PET-OMat-S (machine-learned potential) gives Zr2InC MAX phase in P63/mmc a V/N of 18.5 Å³ per atom.

GGA-PBE predicts that Li6In5Al in P3m1, #156 has a V/N of 19.6 Å³ per atom.

PET-OMAD-S (machine-learned potential) gives Pb2ZnS2Te in I4mm, #107 (P = 6 GPa) a V/N of 24.5 Å³ per atom.

SevenNet-0 (machine-learned potential) gives Ba2ZrSnO6 in P4/mmm, #123 a V/N of 15.0 Å³ per atom.